## S5Se3TaW3 (P1, No. 1), neutral S vacancy defect (Vac_S) (site 2 of 5), 24-site supercell, all Δμ = 0 relative to the elemental phases
rev-vdW-DF2 results
remark: doubtful: it includes the strain energy of another functional's geometry
formation energy: 3.34 eV

## Cu4PdPt4 (I4/mmm, No. 139), neutral Cu vacancy defect (Vac_Cu), 27-site supercell, all Δμ = 0 relative to the elemental phases
SCAN+rVV10 results
remark: doubtful: it includes the strain energy of another functional's geometry
formation energy: 1.57 eV